Within optB88-vdW, AgY3Mg2 in P4/mmm is found to have an average DOS within approximately ±0.4 eV of the Fermi level of 1.021 states/eV per atom.